Computed values

Zr(NMe2)4 adsorbed on hydroxylated monoclinic HfO2(-111), with 2.3 terminal OH, 2.3 bridging OH and 2.3 H2O per nm², coverage 0.76 per nm², reacted: ZrC8H26N4 (with H2 from the surface, on O) by r2SCAN+rVV10 (remark: not checked against measurements; other products may be lower) → reactive adsorption energy from the gas (negative if exothermic) -2.08 eV
InCl$_{3}$ adsorbed on Ru(0001)-(2×2)-O with 0.25 ML O in hcp hollows, coverage 0.99 per nm², reacted: split into In (on Ru) and 3 × Cl (on Ru), 3 In-Cl bonds opened by r2SCAN+rVV10 (remark: not checked against measurements; counts from the monomer, though the vapour can be largely dimers; other products may be lower) → reactive adsorption energy from the gas (negative if exothermic) -3.35 eV